DFT results

- hydroxylated monoclinic HfO2(-111), with 2.3 terminal OH and 2.3 bridging OH per nm², Hf atom (bonded to 12 C) of intact adsorbed HfCp2Me2, coverage 0.76 per nm²: PBEsol ΔSCF on r2SCAN+rVV10 geometries (remark: its lab check passed, but had no case like this; its calibration, in a metal, may not carry over; less sure for a transition metal in a compound) BE(Hf 4f7/2) relative to E_vac of the surface prior to adsorption (single-line experimental calibration) 20.77 eV